Simulation summary

formula	case	theory	remark	result
otherwise H-covered Si(001) with a (2×1) reconstruction	reaction Si2H6(g) → SiH3* + SiH3* (dissociative adsorption) at the two atoms of one dimer (bare Si and bare Si), surface supercell of 2.36 nm²	transition-state theory on HSE06-D3(BJ)//r2SCAN+rVV10 with a ωB97M-V cluster correction	r2SCAN+rVV10 missed its lab check on barriers	log₁₀ of the rate of crossing the barrier from the gas, per free site, in s⁻¹, at p = 1 Torr and T = 400 °C 0.5; log₁₀ of the rate of crossing the barrier from the gas, per free site, in s⁻¹, at p = 1 Torr and T = 600 °C 1.0; log₁₀ of the rate of crossing the barrier from the gas, per free site, in s⁻¹, at p = 1 Torr and T = 800 °C 1.3; log₁₀ of the rate of crossing the barrier from the gas, per free site, in s⁻¹, at p = 1 Torr and T = 1000 °C 1.6; lg(k/s⁻¹), adsorbed state → TS, at 400 °C 7.6; lg(k/s⁻¹), adsorbed state → TS, at 600 °C 8.8
low-cristobalite SiO₂(101) with 4.9 single silanol groups per square nanometre	reaction O-Hf(MeCp)2(OMe)* + H2S → O-Hf(MeCp)2(SH)* + MeOH (co-reactant's ligand exchange; following O-H* + Hf(MeCp)2Me(OMe) → O-Hf(MeCp)2(OMe)* + CH4; the grafted Hf is bonded to one O of the surface), surface supercell of 1.63 nm²	transition-state theory on rev-vdW-DF2//r2SCAN+rVV10	r2SCAN+rVV10 missed its lab check on barriers; a higher saddle may lie on the way	log₁₀ of the rate of crossing the barrier from the gas, per free site, in s⁻¹, at p = 1 Torr and T = 100 °C -6.6; log₁₀ of the rate of crossing the barrier from the gas, per free site, in s⁻¹, at p = 1 Torr and T = 200 °C -4.7; log₁₀ of the rate of crossing the barrier from the gas, per free site, in s⁻¹, at p = 1 Torr and T = 300 °C -3.5; log₁₀ of the rate of crossing the barrier from the gas, per free site, in s⁻¹, at p = 1 Torr and T = 400 °C -2.6; lg(k/s⁻¹), adsorbed state → TS, at 100 °C -1.5; lg(k/s⁻¹), adsorbed state → TS, at 200 °C 1.4
Si₀.₅Ge₀.₅(100)-(2×1) surface, each dimer atom capped by one H	etch step H2O2(g) → H2O (near the surface, with no covalent bond to it) + O (on the site's own Ge and its neighbour Si), with the surface's Ge-Si (the named bond) parted (the first reaction of H2O2 near the Ge-Si dimer bond of (*Si)2(*SiH)GeH), one Si at the site coordinated before the step to H at 1.49 Å and Ge at 2.38, 2.39 and 2.44 Å, 1.22 nm² simulation cell	transition-state theory on HSE06-D3(BJ)//r2SCAN+rVV10 with a ωB97M-V cluster correction	r2SCAN+rVV10 missed its lab check on barriers; another bond may react more easily; one random arrangement of the alloy	log10 of the rate per vacant site in s⁻¹ for barrier crossing from the gas phase, 1 Torr and 25 °C -16.1; log10 of the rate per vacant site in s⁻¹ for barrier crossing from the gas phase, 1 Torr and 250 °C -8.1; log10 of the rate per vacant site in s⁻¹ for barrier crossing from the gas phase, 1 Torr and 600 °C -3.7; log10 of the rate coefficient in s⁻¹ for crossing the activation barrier from the adsorbed state, 25 °C -9.7; log10 of the rate coefficient in s⁻¹ for crossing the activation barrier from the adsorbed state, 250 °C -0.4